Calculated properties

- Mn at the Rh(111)/N-terminated wurtzite AlN(000-1) coincidence interface, one impurity atom per 0.75 nm², near-coincidence match of 4:3 surface cells, in-plane rotation 30°, misfit accommodated by straining AlN -0.1% and -0.1%: RPBE (remark: the same calculation in r2SCAN missed its lab check; an idealized interface, with no sites tried inside the AlN; includes a transfer of charge that parted faces wouldn't have) Rice-Wang change in work of separation per solute atom, solute on the AlN fracture surface (negative if embrittling) -1.05 eV
- MgO (space group Fm-3m, cubic), Cu at the Mg position, charge +1, spin 1, about Oh symmetry, nucleus: Cu with 6 O at 2.03 Å, part of the defect and with the most spin: HSE06 (remark: transition-metal guests' couplings missed their lab check; much of the isotropic part may be the PAW potential's error; the orbital term is left out, and may be large) copper-63 isotropic hyperfine parameter -303 MHz
- gaseous Fe(OAc)2, name: bis(acetato)iron: binary-encounter-Bethe (BEB) theory on G0W0 levels//ωB97X-D3(BJ) (remark: not checked against measurements) total ionisation cross section σ_ion for 70 eV electrons 18.3 Å², total ionisation cross section σ_ion for 100 eV electrons 18.8 Å², total ionisation cross section σ_ion for 200 eV electrons 16.2 Å², total ionisation cross section σ_ion for 500 eV electrons 10.3 Å², total ionisation cross section σ_ion for 1000 eV electrons 6.43 Å²
- Mn substituting for Ru at the coincidence interface of RuAl(110) with O-terminated α-quartz SiO2(0001), substituting for Ru 2.4 Å from the interface plane, one solute atom per 1.26 nm², matched at 10:6 surface cells, rotated by 0°, SiO2 strained by 1.1% and -1%: r2SCAN (remark: not checked against measurements; an idealized interface, with no sites tried inside the SiO2; the partner has distorted; the host has moments that may be an artifact; the interface was relaxed in a higher electronic state) segregation energy from substitutional solution in the RuAl bulk (negative when the solute is bound) -0.87 eV
- amorphous InGaZnO4 cooled from the melt at 270 K/ps, Ga atom (bonded to 5 O; 3.06 Å from the defect) at an O vacancy with one H 2.7 Å away (charge -1; as H on metal; the missing O was bonded to 1 In, 1 Ga and 1 Zn; the metals nearest to the vacant site are In at 1.3 Å, Ga at 1.6 Å, Zn at 2.7 Å, In at 3.1 Å and Ga at 3.4 Å): r2SCAN (remark: not checked against measurements; a learned potential made the glass; metals trap two of the electrons, and in HSE06 such forms are almost never as stable as charge +1; without the cell's charged background, about 0.2 eV higher per unit of positive charge; with the core hole its sign may differ) initial-state contribution to the Ga 1s binding energy shift from the average over Ga atoms in the defect-free film 0.22 eV, initial-state Ga 1s core-level binding energy shift relative to the same atom in the defect-free structure 0.05 eV
- WOF4 + HF → W(OH)F5 (addition, gas phase): CCSD(T)//ωB97X-D3(BJ) (remark: not checked against measurements) 298 K reaction enthalpy -14.9 kJ mol⁻¹
- perovskite-type CaTiO3 co-doped on the Ti sublattice with 1 Mg and 1 W per 8 formula units, zero-stress geometry in P1, lowest-energy atomic arrangement found, axes chosen so that apc ≤ bpc ≤ cpc: PBEsol on r2SCAN+rVV10 geometries (remark: not checked against measurements) average oxygen Born charge along a -2.90 e, average O Born charge Z* parallel to b -2.90 e, mean oxygen Born dynamical charge along c -2.87 e
- hydroxyl-covered wurtzite-type ZnO(0001) bearing 5.6 bridge-bonded OH groups per square nanometer, C atom (in C2H3O2; bonded to 2 O and C) of the adsorbed product of the step OH* + AcOH → OAc* + H2O, areal coverage of 0.92 per square nanometer: r2SCAN on r2SCAN+rVV10 geometries (remark: the slab has an unscreened polarization field; the product may have lower forms) ground-state partial charge on C from Bader analysis 1.68 e